Computed values

Au<sub>3</sub>Mg<sub>2</sub>Ca<sub>3</sub> (P6<sub>3</sub>/mcm, No. 193), neutral Mg on the Ca site, 32-atom cell by r2SCAN-L -> density of states within about 0.4 eV of the Fermi energy 0.526 states/eV per atom
TaFePt2 (I4/mmm) by GGA-PBEsol -> cell length a 3.829 Å, unit-cell parameter c 7.897 Å, volumetric mass density 17.99 g/cm^3, average nearest-neighbor distance 2.707 Å, smallest interatomic separation 2.707 Å